Formula	Symmetry	System	Theory	Remark	Result
Sc2ZnSn	P4/mmm	-	DFT (r2SCAN)	-	maximum magnon velocity 25 km s⁻¹
La2MgN	R3m	-	r2SCAN+rVV10	-	Vzz(Mg) -1.04 ×10²¹ V/m²; modulus of the magnesium nuclear quadrupole coupling e²Qq/h 5.02 MHz; frequency of the uppermost Mg NQR line 1.51 MHz; Vzz(N) 0.27 ×10²¹ V/m²; modulus of the nitrogen nuclear quadrupole coupling e²Qq/h 0.131 MHz; frequency of the uppermost N NQR line 0.098 MHz
Na2Mn2OSe2	I4/mmm	-	r2SCAN with spin–orbit coupling	-	orbital moment μL of Mn for spins parallel to the c axis 0.004 μ_B; Mn orbital moment for magnetization along the a axis 0.008 μ_B
Y2Ni15Zn2	R-3m	-	r2SCAN with spin–orbit coupling	-	orbital moment μL of Y for spins parallel to the c axis -0.006 μ_B; Y orbital moment for magnetization along the a axis -0.004 μ_B
Sr2Ni3Al9	C2/c	-	DFT (r2SCAN)	-	⟨q_Bader⟩(Ni) -2.61 e
cubic dysprosium(III) oxide	-	Dy-site Zr (Zr_Dy), site 8a at 0 0 0, in the growth that favours it most	r2SCAN with HSE06 band edges	further charges may be stable	defect formation energy at the valence band maximum (q = 0) 0.38 eV
Co3O2F4	P21/c	-	r2SCAN+U	-	NC (300 K) 1.8e+21 cm⁻³
BaSn2O3	C2/c	-	r2SCAN with spin–orbit coupling	-	ni(600 K) 3.4e+14 cm⁻³
Co21Sn2B6	Fm-3m	-	DFT (r2SCAN)	without LO-TO splitting	maximum zone-center phonon frequency (no LO-TO splitting) 566 cm^-1
Li2AuSn2	I41/amd	-	DFT (r2SCAN)	-	Vzz(Au) 0.54 ×10²¹ V/m²; ηQ(Au) 0.00
LaNbSi	P4/nmm	-	DFT (r2SCAN)	-	net spin moment 0.00 μB/atom
sodium octahydridotriborate	Pmn21	conduction electrons	HSE06 with spin–orbit coupling	-	thermopower at 900 K for a doping level of 1e+18 cm⁻³ -751 uV/K; thermopower at 900 K for a doping level of 1e+19 cm⁻³ -553 uV/K; thermopower at 900 K for a doping level of 1e+20 cm⁻³ -355 uV/K; thermopower at 900 K for a doping level of 1e+21 cm⁻³ -165 uV/K